Calculated properties

## Si–Si bond scission by H2F3⁻ in water for the silicon model cluster Si(SiH3)F2–SiH3, 3 further explicit waters, etchant at 1 mol/L, associative path
ωB97M-V/SMD//B3LYP-D4 results
remark: this method missed its lab check; rough, as its top isn't a saddle
ΔE‡_elec(gas) contribution to ΔG‡ (25 °C): 87.7 kJ/mol
continuum solvation component of the Gibbs free energy barrier at 25 °C: -15.1 kJ/mol
zero-point vibrational energy (ZPVE) contribution to the Gibbs energy of activation at 25 °C: -7.1 kJ/mol
thermal enthalpy term ΔH‡_therm of the Gibbs energy of activation at 25 °C: 0.6 kJ/mol
contribution of the entropy of activation to ΔG‡ at 25 °C (−TΔS‡): -0.5 kJ/mol